DFT results

With vdW-DF2, we obtain for the (10-11) surface of V7Co6 in R-3m (11.9 Å film) an E<sub>vac</sub> − E<sub>F</sub> of 4.71 eV.
Calculations on monoclinic TaIrO<sub>4</sub>(100) surface in C2/m, monoclinic (17.8 Å thick film) with r2SCAN meta-GGA yield a CBM depth below vacuum of 5.47 eV.
Calculations on hexagonal Nb<sub>3</sub>NiSe<sub>6</sub> in P6<sub>3</sub>22, hexagonal with HSE06 hybrid DFT (remark: not the ground state) yield a highest spin moment of any atom of 1.419 μB.
Calculations on L12 Au<sub>3</sub>Cu(311) surface (4.8 Å thick film) with r2SCAN meta-GGA yield a DOS near E<sub>F</sub> (about ±0.2 eV) of 0.277 states/eV per atom.